Relaxed structures from a DFT study of Ti substituting for Ru at the coincidence interface of RuAl(110) with N-terminated TiN(111)

They can include metastable forms and reference structures, such as a clean host or a free molecule. Learned potentials proposed many of the starting structures, and made any amorphous part.

A slab (Al78N84Ru77Ti64), relaxed in r2SCAN with the first 68 atoms held:
303
Lattice="-2.9827 8.4365 0 -17.8964 -4.2182 0 0 0 32.23" pbc="T T F"
Ti -1.321 0.802 12.336
Ti -6.276 -0.769 12.412
Ti -9.238 -0.168 12.442
Ti -15.205 1.019 12.412
Ti -4.257 1.421 12.355
Ti -18.213 1.636 12.414
Ti -8.235 4.855 12.425
Ti -11.225 5.445 12.398
Ti -3.301 6.458 12.401
Ti -11.24 -2.417 12.469
Ti -17.233 -1.185 12.519
Ti -12.188 0.432 12.473
Ti -7.21 2.055 12.483
Ti -10.185 2.658 12.524
Ti -13.209 3.204 12.53
Ti -16.2 3.789 12.487
Ti -5.223 4.242 12.515
Ti -19.212 4.401 12.464
Ti -6.272 7.06 12.455
Ti -14.247 -1.791 12.582
Ti -2.273 3.633 12.556
N -3.921 3.05 13.396
N -17.866 3.3 13.392
N -6.909 3.782 13.394
N -1.998 5.39 13.387
N -2.969 8.17 13.4
N -2.942 0.342 13.499
N -0.981 2.365 13.473
N -14.887 2.618 13.476
N -9.933 4.431 13.505
N -4.916 5.973 13.455
N -12.853 -2.908 13.636
N -15.898 -2.361 13.563
N -10.828 -0.698 13.597
N -16.986 0.495 13.564
N -5.899 0.877 13.577
N -8.864 1.602 13.601
N -11.845 2.06 13.577
N -12.892 4.904 13.593
N -7.933 -1.406 13.687
N -13.88 -0.031 13.684
N -7.905 6.545 13.69
Ru -12.301 -0.96 15.003
Ru -15.267 -0.964 15.062
Ru -9.402 -0.799 15.101
Ru -6.415 -0.804 15.058
Al -1.974 1.276 15.077
Ru -9.4 3.31 15.141
Ru -12.399 3.364 15.148
Al -10.833 5.459 15.139
Al -16.813 -3.007 15.232
Ru -18.279 -0.886 15.155
Al -13.861 1.266 15.199
Al -10.934 1.277 15.225
Ru -6.46 3.392 15.242
Ru -6.472 7.604 15.171
Al -13.825 -3.034 15.338
Al -16.813 1.253 15.299
Al -7.927 1.266 15.298
Al -4.974 1.277 15.258
Ru -18.278 3.332 15.291
Ru -3.528 3.348 15.3
Ru -15.349 3.351 15.258
Al -13.794 5.417 15.286
Al -1.943 5.439 15.27
Al -7.901 5.463 15.307
Al -4.966 5.511 15.307
Ru -3.383 7.598 15.253
Ti -3.271 6.457 5.454
N -2.071 5.424 6.408
N -4.781 5.969 6.397
N -2.969 8.001 6.417
N -15.892 -2.32 6.524
N -7.929 -1.304 6.532
N -2.938 0.288 6.53
N -16.885 0.504 6.515
N -5.946 0.907 6.505
N -8.923 1.514 6.54
N -0.943 2.517 6.49
N -14.875 2.715 6.549
N -3.941 3.136 6.547
N -6.921 3.74 6.503
N -9.917 4.318 6.529
N -7.908 6.519 6.503
N -12.891 -2.906 6.55
N -10.907 -0.696 6.553
N -13.891 -0.1 6.552
N -11.9 2.109 6.558
N -17.868 3.316 6.569
N -12.898 4.923 6.553
Ti -14.518 -3.394 7.326
Ti -17.513 -2.805 7.298
Ti -9.582 -1.812 7.308
Ti -12.549 -1.202 7.323
Ti -15.535 -0.607 7.301
Ti -4.646 -0.204 7.278
Ti -18.495 -0.015 7.287
Ti -7.61 0.393 7.3
Ti -10.57 1 7.327
Ti -13.543 1.598 7.323
Ti -2.605 2.008 7.273
Ti -16.499 2.201 7.313
Ti -5.631 2.593 7.285
Ti -8.594 3.212 7.292
Ti -11.572 3.809 7.315
Ti -14.542 4.417 7.325
Ti -6.618 5.413 7.28
Ti -9.591 6.015 7.28
Ti -19.376 2.831 7.505
Ti -4.716 7.697 7.485
Ti -3.638 4.683 7.553
N -11.236 -2.389 8.841
N -14.225 -1.797 8.828
N -17.219 -1.188 8.758
N -6.256 -0.774 8.787
N -9.249 -0.17 8.826
N -12.234 0.418 8.844
N -1.293 0.828 8.753
N -15.224 1.016 8.823
N -4.29 1.422 8.796
N -18.212 1.618 8.776
N -7.247 2.038 8.805
N -10.232 2.635 8.836
N -13.215 3.231 8.844
N -2.283 3.645 8.751
N -16.197 3.838 8.833
N -5.275 4.258 8.761
N -19.211 4.446 8.782
N -8.238 4.846 8.777
N -11.228 5.443 8.819
N -6.252 7.037 8.752
N -3.287 6.439 8.855
Ti -3.001 0.291 9.927
Ti -16.866 0.488 9.934
Ti -5.966 0.891 9.939
Ti -1.01 2.5 9.916
Ti -6.9 3.72 9.946
Ti -9.894 4.33 9.94
Ti -7.935 6.539 9.935
Ti -2.938 8.104 9.944
Ti -12.873 -2.905 10.002
Ti -15.869 -2.322 9.975
Ti -7.934 -1.317 9.968
Ti -10.868 -0.717 9.986
Ti -13.849 -0.133 9.987
Ti -8.912 1.51 9.998
Ti -11.892 2.103 9.994
Ti -14.87 2.703 9.97
Ti -3.96 3.075 9.974
Ti -17.821 3.304 9.976
Ti -12.89 4.931 9.975
Ti -1.961 5.318 9.992
Ti -4.951 5.925 9.989
N -17.526 -2.848 11.131
N -2.62 1.972 11.139
N -19.524 2.787 11.139
N -4.635 7.59 11.129
N -9.573 -1.839 11.203
N -12.561 -1.253 11.245
N -15.543 -0.675 11.222
N -4.625 -0.257 11.169
N -18.526 -0.069 11.17
N -7.585 0.369 11.205
N -10.565 0.978 11.22
N -13.55 1.543 11.204
N -16.53 2.152 11.175
N -5.612 2.576 11.167
N -8.586 3.197 11.181
N -11.561 3.769 11.197
N -14.53 4.357 11.215
N -3.616 4.761 11.155
N -17.511 5 11.197
N -6.598 5.4 11.153
N -9.568 6.001 11.161
Ru -15.32 1.203 17.25
Ru -12.37 1.205 17.227
Ru -0.471 1.231 17.235
Ru -3.414 1.263 17.25
Ru -9.418 5.47 17.226
Ru -15.368 -2.989 17.287
Al -16.834 -0.884 17.316
Al -13.864 -0.889 17.307
Al -10.889 -0.872 17.327
Al -7.872 -0.865 17.343
Al -4.921 -0.859 17.344
Ru -18.33 1.231 17.279
Ru -9.405 1.208 17.277
Ru -6.416 1.236 17.291
Al -13.822 3.345 17.312
Al -10.876 3.339 17.272
Al -7.933 3.344 17.343
Al -1.893 3.354 17.34
Ru -15.323 5.473 17.299
Ru -12.341 5.487 17.252
Ru -6.434 5.467 17.319
Ru -3.436 5.452 17.286
Al -4.966 7.567 17.332
Al -19.858 3.34 17.376
Al -16.822 3.342 17.386
Al -4.945 3.357 17.417
Al -16.87 -2.983 19.394
Al -13.861 -2.986 19.411
Ru -18.335 -0.875 19.425
Ru -15.351 -0.876 19.403
Ru -12.373 -0.873 19.411
Ru -9.39 -0.87 19.423
Ru -6.408 -0.864 19.424
Al -16.835 1.237 19.391
Al -13.85 1.237 19.389
Al -10.891 1.235 19.396
Al -7.91 1.239 19.415
Al -4.901 1.247 19.407
Al -1.935 1.242 19.396
Ru -18.343 3.349 19.439
Ru -15.335 3.347 19.415
Ru -12.358 3.345 19.384
Ru -9.406 3.346 19.401
Ru -3.416 3.349 19.442
Al -13.839 5.455 19.41
Al -10.877 5.46 19.399
Al -7.925 5.46 19.401
Al -4.916 5.456 19.425
Al -1.94 5.458 19.418
Ru -6.411 7.574 19.435
Ru -3.44 7.569 19.431
Ru -6.427 3.345 19.45
Ru -15.359 -2.982 21.521
Al -16.839 -0.873 21.522
Al -13.864 -0.876 21.517
Al -10.882 -0.871 21.52
Al -7.901 -0.863 21.526
Al -4.92 -0.861 21.533
Ru -18.328 1.24 21.518
Ru -15.344 1.238 21.515
Ru -12.373 1.235 21.522
Ru -9.4 1.239 21.526
Ru -6.409 1.244 21.529
Ru -3.42 1.243 21.532
Ru -0.446 1.245 21.527
Al -19.843 3.345 21.537
Al -16.834 3.349 21.515
Al -13.847 3.347 21.508
Al -10.888 3.349 21.512
Al -7.922 3.349 21.527
Al -4.909 3.354 21.541
Al -1.935 3.356 21.544
Ru -15.346 5.457 21.524
Ru -12.366 5.459 21.527
Ru -9.399 5.463 21.527
Ru -6.42 5.459 21.524
Al -4.914 7.566 21.546
Ru -3.428 5.46 21.565
Al -16.835 -2.975 23.632
Al -13.861 -2.98 23.619
Ru -18.329 -0.864 23.615
Ru -15.345 -0.871 23.616
Ru -12.372 -0.873 23.614
Ru -9.394 -0.864 23.618
Ru -6.418 -0.863 23.624
Al -19.807 1.24 23.626
Al -16.83 1.24 23.611
Al -13.86 1.24 23.633
Al -10.89 1.24 23.632
Al -7.906 1.245 23.626
Al -4.927 1.242 23.637
Al -1.932 1.243 23.646
Ru -18.326 3.343 23.608
Ru -9.405 3.348 23.618
Ru -15.342 3.352 23.609
Ru -12.372 3.35 23.613
Ru -6.421 3.357 23.615
Al -13.856 5.46 23.63
Al -10.883 5.461 23.642
Al -7.914 5.462 23.621
Al -4.94 5.463 23.631
Ru -6.415 7.568 23.62
Ru -3.427 3.365 23.689
Ru -3.422 7.558 23.687
Ru -18.315 -3.019 25.731
Ru -15.323 -2.964 25.728
Al -16.833 -0.899 25.701
Al -13.854 -0.852 25.703
Al -10.885 -0.867 25.706
Al -7.911 -0.88 25.709
Al -4.928 -0.836 25.707
Ru -18.288 1.239 25.697
Ru -15.362 1.242 25.723
Ru -12.375 1.246 25.73
Ru -9.4 1.234 25.724
Ru -6.438 1.23 25.733
Ru -3.445 1.286 25.733
Al -7.922 3.332 25.699
Al -4.997 3.321 25.694
Al -1.854 3.3 25.695
Al -19.746 3.383 25.69
Al -16.824 3.37 25.691
Al -13.865 3.351 25.7
Al -10.884 3.354 25.705
Ru -15.351 5.468 25.718
Ru -12.374 5.458 25.732
Ru -9.385 5.463 25.733
Ru -6.454 5.463 25.704
Al -4.991 7.621 25.698

A slab (Al78N84Ru77Ti64), relaxed in r2SCAN with the first 68 atoms held:
303
Lattice="-2.9827 8.4365 0 -17.8964 -4.2182 0 0 0 32.23" pbc="T T F"
Ti -1.321 0.802 12.336
Ti -6.276 -0.769 12.412
Ti -9.238 -0.168 12.442
Ti -15.205 1.019 12.412
Ti -4.257 1.421 12.355
Ti -18.213 1.636 12.414
Ti -8.235 4.855 12.425
Ti -11.225 5.445 12.398
Ti -3.301 6.458 12.401
Ti -11.24 -2.417 12.469
Ti -17.233 -1.185 12.519
Ti -12.188 0.432 12.473
Ti -7.21 2.055 12.483
Ti -10.185 2.658 12.524
Ti -13.209 3.204 12.53
Ti -16.2 3.789 12.487
Ti -5.223 4.242 12.515
Ti -19.212 4.401 12.464
Ti -6.272 7.06 12.455
Ti -14.247 -1.791 12.582
Ti -2.273 3.633 12.556
N -3.921 3.05 13.396
N -17.866 3.3 13.392
N -6.909 3.782 13.394
N -1.998 5.39 13.387
N -2.969 8.17 13.4
N -2.942 0.342 13.499
N -0.981 2.365 13.473
N -14.887 2.618 13.476
N -9.933 4.431 13.505
N -4.916 5.973 13.455
N -12.853 -2.908 13.636
N -15.898 -2.361 13.563
N -10.828 -0.698 13.597
N -16.986 0.495 13.564
N -5.899 0.877 13.577
N -8.864 1.602 13.601
N -11.845 2.06 13.577
N -12.892 4.904 13.593
N -7.933 -1.406 13.687
N -13.88 -0.031 13.684
N -7.905 6.545 13.69
Ru -12.301 -0.96 15.003
Ru -15.267 -0.964 15.062
Ru -9.402 -0.799 15.101
Ru -6.415 -0.804 15.058
Al -1.974 1.276 15.077
Ru -9.4 3.31 15.141
Ru -12.399 3.364 15.148
Al -10.833 5.459 15.139
Al -16.813 -3.007 15.232
Ru -18.279 -0.886 15.155
Al -13.861 1.266 15.199
Al -10.934 1.277 15.225
Ru -6.46 3.392 15.242
Ru -6.472 7.604 15.171
Al -13.825 -3.034 15.338
Al -16.813 1.253 15.299
Al -7.927 1.266 15.298
Al -4.974 1.277 15.258
Ru -18.278 3.332 15.291
Ru -3.528 3.348 15.3
Ru -15.349 3.351 15.258
Al -13.794 5.417 15.286
Al -1.943 5.439 15.27
Al -7.901 5.463 15.307
Al -4.966 5.511 15.307
Ru -3.383 7.598 15.253
N -15.862 -2.291 6.54
N -7.932 -1.292 6.541
N -2.956 0.321 6.501
N -16.857 0.518 6.537
N -5.947 0.921 6.52
N -8.925 1.518 6.549
N -0.954 2.533 6.512
N -3.948 3.134 6.51
N -17.85 3.335 6.534
N -6.937 3.728 6.522
N -9.92 4.326 6.541
N -1.95 5.341 6.513
N -4.942 5.941 6.506
N -7.933 6.54 6.518
N -2.943 8.158 6.506
N -12.888 -2.898 6.559
N -10.907 -0.689 6.56
N -13.879 -0.087 6.559
N -11.898 2.117 6.564
N -14.872 2.725 6.558
N -12.898 4.931 6.558
Ti -2.617 2.021 7.247
Ti -4.607 7.643 7.237
Ti -14.542 -3.407 7.305
Ti -17.523 -2.799 7.265
Ti -9.581 -1.805 7.302
Ti -12.555 -1.201 7.317
Ti -15.535 -0.594 7.3
Ti -4.616 -0.192 7.252
Ti -18.522 0.012 7.269
Ti -7.596 0.407 7.294
Ti -10.57 1.007 7.322
Ti -13.548 1.609 7.317
Ti -16.531 2.217 7.289
Ti -5.604 2.622 7.268
Ti -19.515 2.822 7.255
Ti -8.588 3.219 7.293
Ti -11.57 3.818 7.309
Ti -14.55 4.423 7.317
Ti -3.613 4.832 7.263
Ti -6.6 5.427 7.265
Ti -9.584 6.028 7.278
N -17.191 -1.181 8.83
N -6.275 -0.771 8.814
N -9.256 -0.168 8.844
N -1.297 0.831 8.792
N -4.285 1.433 8.797
N -18.181 1.627 8.824
N -7.264 2.037 8.829
N -2.278 3.647 8.799
N -16.194 3.843 8.845
N -5.275 4.248 8.796
N -19.182 4.445 8.815
N -8.261 4.843 8.814
N -11.241 5.444 8.837
N -3.276 6.45 8.797
N -6.273 7.054 8.795
N -11.236 -2.387 8.858
N -14.208 -1.79 8.858
N -12.23 0.42 8.861
N -15.201 1.017 8.852
N -10.243 2.634 8.852
N -13.215 3.235 8.858
Ti -2.967 0.286 9.873
Ti -16.838 0.49 9.937
Ti -5.959 0.901 9.931
Ti -0.97 2.51 9.912
Ti -3.957 3.106 9.932
Ti -17.834 3.295 9.937
Ti -6.925 3.719 9.95
Ti -9.91 4.327 9.944
Ti -1.953 5.313 9.923
Ti -4.971 5.923 9.926
Ti -7.962 6.53 9.937
Ti -2.922 8.119 9.873
Ti -12.879 -2.907 9.997
Ti -15.857 -2.312 9.978
Ti -7.937 -1.312 9.962
Ti -10.868 -0.714 9.985
Ti -13.838 -0.125 9.98
Ti -8.911 1.513 9.995
Ti -11.892 2.108 9.994
Ti -14.867 2.703 9.969
Ti -12.897 4.932 9.969
N -17.523 -2.855 11.131
N -2.616 1.968 11.119
N -19.529 2.787 11.119
N -3.614 4.774 11.133
N -6.596 5.405 11.148
N -4.628 7.589 11.108
N -9.574 -1.839 11.206
N -12.559 -1.253 11.249
N -15.541 -0.675 11.231
N -4.615 -0.253 11.157
N -18.524 -0.066 11.171
N -7.584 0.371 11.21
N -10.566 0.978 11.226
N -13.549 1.544 11.211
N -16.536 2.159 11.172
N -5.601 2.583 11.156
N -8.591 3.196 11.189
N -11.568 3.767 11.205
N -14.53 4.357 11.218
N -17.51 4.993 11.196
N -9.571 6.003 11.164
Ru -15.318 1.201 17.245
Ru -12.37 1.203 17.226
Ru -0.47 1.231 17.232
Ru -3.415 1.258 17.247
Ru -9.42 5.469 17.223
Ru -15.368 -2.994 17.286
Al -16.833 -0.887 17.317
Al -13.866 -0.892 17.307
Al -10.889 -0.874 17.328
Al -7.871 -0.865 17.342
Al -4.922 -0.86 17.345
Ru -18.331 1.227 17.277
Ru -9.405 1.207 17.277
Ru -6.416 1.236 17.292
Al -13.821 3.344 17.312
Al -10.877 3.337 17.271
Al -7.931 3.343 17.345
Al -1.896 3.35 17.345
Ru -15.324 5.472 17.299
Ru -12.341 5.486 17.252
Ru -6.433 5.468 17.319
Ru -3.436 5.451 17.279
Al -4.963 7.566 17.336
Al -19.86 3.338 17.381
Al -16.824 3.34 17.387
Al -4.943 3.354 17.423
Al -16.872 -2.986 19.397
Al -13.868 -2.991 19.411
Ru -18.335 -0.874 19.425
Ru -15.351 -0.88 19.404
Ru -12.376 -0.877 19.41
Ru -9.387 -0.872 19.423
Ru -6.409 -0.865 19.425
Al -16.816 1.235 19.369
Al -13.854 1.234 19.39
Al -10.896 1.23 19.393
Al -7.905 1.239 19.416
Al -4.9 1.244 19.411
Al -1.936 1.239 19.391
Ru -18.346 3.346 19.445
Ru -15.331 3.348 19.414
Ru -12.359 3.342 19.386
Ru -9.411 3.339 19.4
Al -13.834 5.454 19.406
Al -10.876 5.457 19.399
Al -7.946 5.456 19.379
Al -4.907 5.455 19.416
Al -1.948 5.456 19.409
Ru -6.411 7.568 19.436
Ru -3.441 7.573 19.442
Ru -6.425 3.344 19.456
Ru -3.415 3.34 19.453
Ru -15.369 -2.989 21.523
Al -16.837 -0.885 21.533
Al -13.87 -0.881 21.519
Al -10.883 -0.873 21.514
Al -7.896 -0.862 21.528
Al -4.924 -0.854 21.544
Ru -18.291 1.239 21.469
Ru -15.346 1.235 21.521
Ru -12.378 1.233 21.522
Ru -9.405 1.233 21.516
Ru -6.401 1.247 21.532
Ru -3.406 1.243 21.546
Ru -0.462 1.238 21.541
Al -13.848 3.346 21.512
Al -10.889 3.345 21.517
Al -7.929 3.338 21.53
Al -16.828 3.355 21.518
Ru -15.342 5.459 21.514
Ru -12.363 5.457 21.527
Ru -9.4 5.461 21.533
Ru -6.46 5.455 21.474
Al -19.852 3.343 21.556
Al -4.901 3.352 21.561
Al -1.938 3.359 21.565
Ru -3.428 5.457 21.552
Al -4.911 7.558 21.568
Al -19.673 1.237 23.478
Al -5.076 5.461 23.482
Al -16.846 -2.997 23.645
Al -13.848 -2.978 23.602
Ru -18.329 -0.888 23.637
Ru -15.345 -0.881 23.62
Ru -12.366 -0.869 23.609
Ru -9.401 -0.873 23.613
Ru -6.42 -0.858 23.629
Al -16.832 1.23 23.631
Al -13.869 1.238 23.637
Al -10.886 1.242 23.623
Al -7.92 1.237 23.61
Al -4.919 1.259 23.65
Ru -15.346 3.348 23.611
Ru -12.373 3.348 23.616
Ru -9.403 3.347 23.62
Ru -6.43 3.342 23.629
Ru -18.318 3.354 23.623
Al -13.862 5.453 23.622
Al -10.877 5.458 23.646
Al -7.915 5.467 23.641
Ru -6.417 7.588 23.642
Al -1.933 1.241 23.695
Ru -3.429 3.522 23.86
Ru -3.422 7.396 23.859
Ti -3.424 5.456 25.572
Ru -15.269 -2.918 25.725
Al -16.832 -0.868 25.723
Al -10.885 -0.87 25.701
Al -7.942 -0.914 25.707
Al -4.93 -0.87 25.729
Al -13.826 -0.822 25.701
Ru -18.439 1.225 25.718
Ru -15.361 1.239 25.739
Ru -9.396 1.233 25.723
Ru -6.495 1.179 25.731
Ru -12.359 1.258 25.723
Al -16.829 3.331 25.704
Al -13.875 3.344 25.703
Al -10.876 3.357 25.708
Al -7.919 3.366 25.712
Ru -12.392 5.442 25.726
Ru -15.358 5.464 25.716
Ru -9.387 5.462 25.748
Ru -6.306 5.473 25.724
Ru -18.266 -3.032 25.765
Ru -3.495 1.294 25.768
Al -5.116 3.232 25.785
Al -1.783 3.195 25.798
Al -19.63 3.465 25.781
Al -5.065 7.721 25.8

A slab (Al78N84Ru77Ti64), relaxed in r2SCAN with the first 68 atoms held:
303
Lattice="-2.9827 8.4365 0 -17.8964 -4.2182 0 0 0 32.23" pbc="T T F"
Ti -1.321 0.802 12.336
Ti -6.276 -0.769 12.412
Ti -9.238 -0.168 12.442
Ti -15.205 1.019 12.412
Ti -4.257 1.421 12.355
Ti -18.213 1.636 12.414
Ti -8.235 4.855 12.425
Ti -11.225 5.445 12.398
Ti -3.301 6.458 12.401
Ti -11.24 -2.417 12.469
Ti -17.233 -1.185 12.519
Ti -12.188 0.432 12.473
Ti -7.21 2.055 12.483
Ti -10.185 2.658 12.524
Ti -13.209 3.204 12.53
Ti -16.2 3.789 12.487
Ti -5.223 4.242 12.515
Ti -19.212 4.401 12.464
Ti -6.272 7.06 12.455
Ti -14.247 -1.791 12.582
Ti -2.273 3.633 12.556
N -3.921 3.05 13.396
N -17.866 3.3 13.392
N -6.909 3.782 13.394
N -1.998 5.39 13.387
N -2.969 8.17 13.4
N -2.942 0.342 13.499
N -0.981 2.365 13.473
N -14.887 2.618 13.476
N -9.933 4.431 13.505
N -4.916 5.973 13.455
N -12.853 -2.908 13.636
N -15.898 -2.361 13.563
N -10.828 -0.698 13.597
N -16.986 0.495 13.564
N -5.899 0.877 13.577
N -8.864 1.602 13.601
N -11.845 2.06 13.577
N -12.892 4.904 13.593
N -7.933 -1.406 13.687
N -13.88 -0.031 13.684
N -7.905 6.545 13.69
Ru -12.301 -0.96 15.003
Ru -15.267 -0.964 15.062
Ru -9.402 -0.799 15.101
Ru -6.415 -0.804 15.058
Al -1.974 1.276 15.077
Ru -9.4 3.31 15.141
Ru -12.399 3.364 15.148
Al -10.833 5.459 15.139
Al -16.813 -3.007 15.232
Ru -18.279 -0.886 15.155
Al -13.861 1.266 15.199
Al -10.934 1.277 15.225
Ru -6.46 3.392 15.242
Ru -6.472 7.604 15.171
Al -13.825 -3.034 15.338
Al -16.813 1.253 15.299
Al -7.927 1.266 15.298
Al -4.974 1.277 15.258
Ru -18.278 3.332 15.291
Ru -3.528 3.348 15.3
Ru -15.349 3.351 15.258
Al -13.794 5.417 15.286
Al -1.943 5.439 15.27
Al -7.901 5.463 15.307
Al -4.966 5.511 15.307
Ru -3.383 7.598 15.253
N -15.862 -2.291 6.54
N -7.932 -1.292 6.541
N -2.956 0.321 6.501
N -16.857 0.518 6.537
N -5.947 0.921 6.52
N -8.925 1.519 6.549
N -0.954 2.533 6.513
N -3.948 3.134 6.51
N -17.85 3.335 6.534
N -6.937 3.728 6.522
N -9.92 4.326 6.541
N -1.95 5.341 6.513
N -4.942 5.941 6.506
N -7.933 6.54 6.518
N -2.943 8.158 6.506
N -12.888 -2.898 6.559
N -10.907 -0.689 6.56
N -13.879 -0.087 6.559
N -11.898 2.117 6.564
N -14.872 2.724 6.558
N -12.898 4.931 6.558
Ti -2.617 2.022 7.247
Ti -4.607 7.643 7.237
Ti -14.541 -3.407 7.305
Ti -17.523 -2.799 7.265
Ti -9.581 -1.805 7.302
Ti -12.555 -1.201 7.317
Ti -15.535 -0.594 7.3
Ti -4.616 -0.192 7.252
Ti -18.522 0.012 7.269
Ti -7.596 0.407 7.293
Ti -10.57 1.007 7.322
Ti -13.548 1.609 7.317
Ti -16.531 2.217 7.29
Ti -5.604 2.622 7.268
Ti -19.515 2.822 7.255
Ti -8.588 3.219 7.293
Ti -11.57 3.817 7.309
Ti -14.55 4.423 7.316
Ti -3.614 4.832 7.263
Ti -6.6 5.428 7.264
Ti -9.584 6.028 7.278
N -17.191 -1.181 8.83
N -6.275 -0.77 8.814
N -9.256 -0.168 8.844
N -1.297 0.831 8.792
N -4.285 1.433 8.797
N -18.181 1.627 8.824
N -7.264 2.037 8.829
N -2.278 3.647 8.799
N -16.194 3.842 8.845
N -5.275 4.248 8.796
N -19.182 4.445 8.815
N -8.261 4.843 8.814
N -11.241 5.444 8.837
N -3.276 6.45 8.797
N -6.273 7.054 8.795
N -11.236 -2.387 8.858
N -14.208 -1.79 8.858
N -12.23 0.42 8.861
N -15.201 1.017 8.852
N -10.243 2.634 8.852
N -13.215 3.235 8.858
Ti -2.968 0.285 9.873
Ti -16.838 0.49 9.937
Ti -5.96 0.9 9.931
Ti -0.97 2.51 9.912
Ti -3.957 3.105 9.932
Ti -17.835 3.295 9.937
Ti -9.91 4.327 9.944
Ti -1.953 5.312 9.922
Ti -4.971 5.922 9.925
Ti -7.962 6.53 9.937
Ti -2.923 8.119 9.874
Ti -12.879 -2.907 9.996
Ti -15.857 -2.312 9.978
Ti -7.938 -1.312 9.962
Ti -10.868 -0.714 9.985
Ti -13.838 -0.125 9.98
Ti -8.911 1.513 9.995
Ti -11.892 2.108 9.993
Ti -14.867 2.703 9.97
Ti -6.926 3.719 9.95
Ti -12.897 4.931 9.97
N -17.524 -2.856 11.131
N -2.616 1.968 11.119
N -19.529 2.787 11.119
N -3.614 4.775 11.132
N -6.596 5.405 11.148
N -4.628 7.589 11.108
N -9.574 -1.838 11.206
N -12.56 -1.253 11.249
N -15.541 -0.675 11.231
N -4.614 -0.253 11.157
N -18.524 -0.066 11.171
N -7.584 0.371 11.21
N -10.566 0.978 11.226
N -13.549 1.544 11.211
N -16.536 2.158 11.172
N -5.601 2.583 11.156
N -8.591 3.196 11.188
N -11.568 3.767 11.205
N -14.531 4.357 11.218
N -17.51 4.994 11.195
N -9.571 6.003 11.164
Ru -12.37 1.203 17.227
Ru -0.469 1.229 17.233
Ru -3.415 1.257 17.247
Ru -9.421 5.465 17.228
Ru -15.365 -2.99 17.288
Al -16.826 -0.886 17.314
Al -13.86 -0.892 17.316
Al -10.894 -0.877 17.34
Al -4.928 -0.864 17.338
Ru -18.331 1.232 17.27
Ru -15.317 1.205 17.253
Ru -9.409 1.2 17.278
Ru -6.415 1.231 17.285
Al -13.82 3.343 17.323
Al -10.88 3.335 17.28
Al -7.942 3.338 17.344
Al -1.894 3.349 17.332
Ru -15.323 5.467 17.3
Ru -12.341 5.486 17.255
Ru -6.438 5.461 17.316
Ru -3.436 5.45 17.283
Al -4.967 7.564 17.325
Al -7.877 -0.869 17.352
Al -19.857 3.339 17.372
Al -16.814 3.341 17.39
Al -4.945 3.353 17.414
Al -16.862 -2.986 19.392
Al -13.853 -2.989 19.419
Ru -18.335 -0.879 19.414
Ru -15.349 -0.877 19.413
Ru -12.376 -0.88 19.429
Ru -9.395 -0.877 19.437
Ru -6.405 -0.874 19.425
Al -16.852 1.237 19.369
Al -13.84 1.235 19.395
Al -10.904 1.226 19.398
Al -7.894 1.228 19.389
Al -4.908 1.241 19.4
Al -1.941 1.235 19.384
Ru -18.342 3.349 19.433
Ru -15.332 3.342 19.428
Ru -12.358 3.344 19.402
Ru -9.412 3.336 19.413
Ru -6.429 3.339 19.442
Ru -3.414 3.342 19.436
Al -13.842 5.45 19.417
Al -7.932 5.448 19.407
Al -4.919 5.45 19.412
Al -10.885 5.453 19.412
Al -1.932 5.456 19.406
Ru -6.417 7.565 19.423
Ru -3.441 7.566 19.423
Ru -15.351 -2.978 21.523
Al -16.854 -0.886 21.524
Al -7.897 -0.887 21.54
Al -4.923 -0.877 21.532
Ru -18.338 1.236 21.523
Ru -15.394 1.23 21.468
Ru -12.373 1.232 21.544
Ru -9.356 1.234 21.477
Ru -6.405 1.234 21.533
Ru -3.429 1.238 21.527
Ru -0.454 1.232 21.512
Al -19.831 3.348 21.522
Al -13.841 3.333 21.55
Al -10.902 3.339 21.55
Al -4.917 3.346 21.527
Al -1.93 3.346 21.53
Al -16.845 3.355 21.529
Al -7.908 3.353 21.531
Ru -12.386 5.447 21.549
Ru -9.404 5.448 21.532
Ru -15.338 5.453 21.546
Ru -6.409 5.456 21.518
Ru -3.424 5.454 21.528
Al -4.923 7.562 21.522
Al -13.849 -0.875 21.554
Al -10.895 -0.87 21.562
Al -14.013 1.237 23.479
Al -10.736 1.232 23.484
Al -16.864 -2.986 23.606
Al -13.867 -2.966 23.644
Ru -18.343 -0.875 23.618
Ru -15.372 -0.882 23.626
Ru -9.386 -0.892 23.642
Ru -6.401 -0.88 23.629
Al -16.854 1.243 23.631
Al -7.893 1.227 23.637
Al -4.924 1.236 23.643
Al -1.934 1.239 23.625
Ru -9.379 3.349 23.631
Ru -6.407 3.345 23.62
Ru -3.427 3.345 23.621
Ru -18.347 3.351 23.619
Ru -15.36 3.361 23.631
Al -7.888 5.456 23.614
Al -4.921 5.45 23.623
Al -1.926 5.453 23.636
Ru -6.402 7.568 23.615
Ru -3.434 7.559 23.611
Al -10.881 5.436 23.655
Al -13.864 5.452 23.692
Ru -12.378 -0.71 23.856
Ru -12.37 3.18 23.852
Ti -12.375 1.232 25.581
Ru -15.442 -3.046 25.726
Al -16.862 -0.857 25.709
Al -7.89 -0.875 25.728
Al -4.878 -0.831 25.706
Ru -18.329 1.242 25.737
Ru -9.502 1.218 25.724
Ru -6.416 1.23 25.744
Ru -0.444 1.228 25.721
Ru -15.247 1.252 25.717
Ru -3.411 1.253 25.725
Al -19.87 3.297 25.7
Al -16.857 3.344 25.718
Al -7.888 3.325 25.713
Al -4.928 3.336 25.708
Al -1.921 3.352 25.706
Ru -3.44 5.434 25.72
Ru -9.308 5.512 25.737
Ru -6.407 5.454 25.723
Al -4.917 7.56 25.701
Ru -12.444 -2.932 25.764
Al -14.062 -0.993 25.786
Al -10.739 -1.029 25.801
Al -14.011 3.497 25.792
Al -10.691 3.461 25.786
Ru -12.307 5.402 25.77
